{"formula": "NiAu₅", "case": "(100) slab, ~13 Å slab cut parallel to {100} of the tetragonal parent structure, with Cu occupying the outermost Au sites", "xc": "HSE06 hybrid DFT", "remark": "doubtful", "work function φ [eV]": 4.55}
{"formula": "(110)-oriented Ca₅Mg₄Y surface", "sg": "P4/mmm", "case": "5.5 Å slab", "xc": "DFT (PBEsol)", "work function φ [eV]": 2.85}
{"formula": "(101)-oriented Ca₃Ag₂Zn surface", "sg": "P4/mmm", "case": "10.3 Å slab", "xc": "DFT-LDA", "work function φ [eV]": 2.54}
{"formula": "(112̄0)-oriented RbPdF₆ surface", "sg": "R3̄m", "case": "11.6 Å slab", "xc": "DFT (PBEsol)", "work function φ [eV]": 8.65}
{"formula": "(101)-oriented La₂Ni₂Ag surface", "sg": "P4/mbm", "case": "10.1 Å slab", "xc": "HSE06 hybrid DFT", "work function φ [eV]": 2.71}
{"formula": "(100)-oriented TiRhCu₂ surface", "sg": "I4/mmm", "case": "3.6 Å slab", "xc": "DFT (PBEsol)", "work function φ [eV]": 4.28}
{"formula": "(101̄0)-oriented La₃FeGa₃Ge₂ surface", "sg": "P6̄2m", "case": "6.2 Å slab", "xc": "r2SCAN+rVV10", "work function φ [eV]": 3.38}
{"formula": "(100)-oriented ordered Sr₃In₀.₅Al₀.₅ surface", "sg": "I4/mmm", "case": "5.7 Å slab", "xc": "DFT (PBEsol)", "work function φ [eV]": 2.68}
{"formula": "(010)-oriented Zr₂Mo₃Ge₄ surface", "sg": "P2₁/c", "case": "10.2 Å slab", "xc": "r2SCAN meta-GGA", "work function φ [eV]": 3.73}
{"formula": "Hf₃SnSe₈", "sg": "P2/m", "case": "2D sheet, 1L", "xc": "optB86b-vdW", "work function φ [eV]": 5.86}
{"formula": "(110)-oriented TiCo₂Al₃ surface", "sg": "P4/mmm", "case": "9.9 Å slab", "xc": "DFT-LDA", "work function φ [eV]": 4.61}
{"formula": "(112̄0)-oriented Ta₄SnC₂As surface", "sg": "P6̄m2", "case": "6.5 Å slab", "xc": "r2SCAN meta-GGA", "work function φ [eV]": 4.28}
{"formula": "Nb₃Br₈", "sg": "P3̄m1", "case": "2D sheet, thickness of 2 layers", "xc": "MGGAC", "work function φ [eV]": 4.80}
{"formula": "(100)-oriented Ag₄Cu surface", "sg": "C2/m", "case": "9.4 Å slab", "xc": "DFT (PBEsol)", "remark": "doubtful: the k-mesh, or the interpolation on it, may be too coarse", "work function φ [eV]": 4.30}
{"formula": "(101̄0)-oriented Ti₃Co₂Au₃ surface", "sg": "P6̄2m", "case": "11.8 Å slab", "xc": "HSEsol", "work function φ [eV]": 4.07}
{"formula": "(100)-oriented Zr₅FePt₂ surface", "sg": "Pbam", "case": "10.7 Å slab", "xc": "HSE06 hybrid DFT", "work function φ [eV]": 3.02}
{"formula": "(101)-oriented FeIr₃Ga₂ surface", "sg": "P4/mmm", "case": "5.7 Å slab", "xc": "optB88-vdW", "work function φ [eV]": 4.62}
{"formula": "TaRh8", "sg": "I4/mmm", "case": "(100) surface, 8.1 Å film", "xc": "r2SCAN meta-GGA", "work function φ [eV]": 4.36}
{"formula": "(100)-oriented Nb₃B₄ surface", "sg": "Immm", "case": "7.8 Å slab", "xc": "r2SCAN meta-GGA", "work function φ [eV]": 3.98, "experiment": "Nb3B4 (Immm): work function 3.88 eV (extrapolated to 0 K from linear high-temperature dependence)"}
{"formula": "MoIrAl", "case": "(001) slab, thickness ≈ 11 Å, indexed as {10-10} in the underlying hexagonal cell", "xc": "rev-vdW-DF2", "work function φ [eV]": 5.16}
{"formula": "(100)-oriented PtPd₂Ag₆ surface", "sg": "C2/m", "case": "12.7 Å slab", "xc": "HSE06 hybrid DFT", "work function φ [eV]": 4.21}
{"formula": "(110)-oriented ScZrRuCo surface", "sg": "F4̄3m", "case": "6.7 Å slab", "xc": "BEEF-vdW", "work function φ [eV]": 4.31}
{"formula": "(112̄0)-oriented Y₃AuZn₂ surface", "sg": "P3̄m1", "case": "7.5 Å slab", "xc": "HSE06 hybrid DFT", "work function φ [eV]": 3.63}
{"formula": "(110)-oriented ordered In₀.₅Ga₀.₅Bi surface", "sg": "C2/m", "case": "12.8 Å slab", "xc": "r2SCAN meta-GGA", "work function φ [eV]": 4.10}
{"formula": "(112̄0)-oriented MoNiCu surface", "sg": "P6̄m2", "case": "10.2 Å slab", "xc": "HSE06 hybrid DFT", "work function φ [eV]": 4.64}
{"formula": "NbV₂Ga₂", "case": "(001) slab, ~10 Å slab cut parallel to {110} of the tetragonal parent structure, with Ta occupying the outermost V sites", "xc": "DFT (PBEsol)", "work function φ [eV]": 3.78}
{"formula": "(100)-oriented Ga₅Al₇ surface", "sg": "C2/m", "case": "19.7 Å slab", "xc": "OFR2", "work function φ [eV]": 4.17}
{"formula": "(110)-oriented ScPt₂Si surface", "sg": "Cmcm", "case": "6.9 Å slab", "xc": "mBEEF", "work function φ [eV]": 5.21}
{"formula": "Hf₂VS₄Te₂", "sg": "C2/m", "case": "2D sheet, 1L", "xc": "BEEF-vdW", "work function φ [eV]": 5.69}
{"formula": "CaCoSb2", "case": "(101) film, about 8 Å thick (on the ordered crystal's own axes), with Bi for the outermost Sb", "xc": "TASK", "remark": "doubtful", "work function φ [eV]": 4.00}
{"formula": "HfAuZn4", "sg": "P6/mmm", "case": "(11-20) surface, 6.4 Å film", "xc": "DFT (PBEsol)", "work function φ [eV]": 4.55}
{"formula": "TaWSe4", "sg": "Pmma", "case": "sheet, 1 layer", "xc": "r2SCAN meta-GGA", "work function φ [eV]": 5.45}